Simulation summary

Within r²SCAN, Ba2CaIrO6 in Fm-3m, No. 225 is found to have a vibrational free energy (50 K) of 55 meV/atom, a vibrational free energy (100 K) of 52 meV/atom, a vibrational free energy (200 K) of 38 meV/atom, a vibrational free energy (298 K) of 16 meV/atom, a vibrational free energy (600 K) of -90 meV/atom and a vibrational free energy (1000 K) of -288 meV/atom.